First-principles data

We ran rev-vdW-DF2 on Ru(10-15): cyclo[C(CH<sub>2</sub>CH<sub>3</sub>)CH<sub>2</sub>CH<sub>2</sub>CH<sub>2</sub>CH]* → cyclo[C(CH<sub>2</sub>CH<sub>3</sub>)CH<sub>2</sub>CH<sub>2</sub>CHCH]* + H* and found that its d<sub>TS</sub>(C-H), breaking bond is 1.54 Å, its absolute value of the transition-state imaginary frequency, frozen slab is 885 cm^-1, its q<sub>Bader</sub>(ads) at the TS is -0.26 e and its ΔZPE‡ (forward) is -0.12 eV.